Within DD-r2SCAN, Ni_i in Si (minimum-energy configuration at every charge state) is found to have a relaxation volume in charge state 0 of 4.4 Å^3, a slope of the defect formation energy versus biaxial strain in the (001) plane (tensile positive) for charge state 0 of -35 meV/%, a lowest slope of formation energy vs. tensile strain among defect orientations, uniaxial stress along [110], charge 0 of -24 meV/% and a strain derivative of the defect formation energy for uniaxial stress along [110] (tensile strain positive), charge state 0, maximum over defect orientations of -8 meV/%.
Within DD-r2SCAN, F on C's site next to interstitial F in 4H-SiC in P63mc (in its lowest form at each charge) (remark: not checked against measurements) is found to have a relaxation volume in charge state 0 of 11.7 Å^3, a slope of the defect formation energy versus biaxial strain in the (001) plane (tensile positive) for charge state 0 of -300 meV/%, a lowest slope of formation energy vs. tensile strain among defect orientations, uniaxial stress along [100], charge 0 of -127 meV/% and a strain derivative of the defect formation energy for uniaxial stress along [100] (tensile strain positive), charge state 0, maximum over defect orientations of -106 meV/%.
F on O's site next to interstitial H in monoclinic HfO2 in P21/c (in its lowest form at each charge) was studied in DD-r2SCAN (remark: not checked against measurements), where its Ω_rel for q = -2 with EF at the valence-band maximum equals 8.1 Å^3, its charge-state -2 relaxation volume, Fermi level pinned to the conduction band edge equals 5.6 Å^3, its formation energy shift per percent of tensile biaxial (001) strain, q = -2, at EF = EV equals -198 meV/% and its strain derivative of the defect formation energy under uniaxial tension along [100], charge state -2, Fermi level at the VBM equals -150 meV/%.